ordered Sn0.2Ge0.6Si0.2 in Cm, neutral Si vacancy (site 2 of 2), supercell size: 30 atoms by vdW-DF-cx => near-Fermi-level density of states (DOS, window half-width ≈ 0.4 eV) 0.229 states/eV per atom
Pt12GaSn3 in P4/mmm, neutral Pt vacancy (site 5 of 5), 32-atom cell by r²SCAN+SOC => near-Fermi-level density of states (DOS, window half-width ≈ 0.4 eV) 0.369 states/eV per atom
Ti4C3O in R-3m, neutral Ti vacancy (next to 6 C), supercell size: 32 atoms by r2SCAN => near-Fermi-level density of states (DOS, window half-width ≈ 0.4 eV) 0.199 states/eV per atom
silver indium selenide (AgInSe2) in R-3m by HSE06 => near-Fermi-level density of states (DOS, window half-width ≈ 0.4 eV) 0.174 states/eV per atom
Mg8YAg4 in C2/m, Li incorporated on the Mg sublattice (12-fold site), 1 out of 16 by rev-vdW-DF2 => near-Fermi-level density of states (DOS, window half-width ≈ 0.4 eV) 0.493 states/eV per atom
Y6ZnSe5 in C2/m, neutral Zn interstitial, 36-atom cell by LDA => near-Fermi-level density of states (DOS, window half-width ≈ 0.4 eV) 0.422 states/eV per atom
MoPtNi4 in F-43m by HISS => near-Fermi-level density of states (DOS, window half-width ≈ 0.4 eV) 0.602 states/eV per atom
Mg2YAg in Cmcm, neutral interstitial B, supercell size: 32 atoms by HSE06 => near-Fermi-level density of states (DOS, window half-width ≈ 0.4 eV) 0.485 states/eV per atom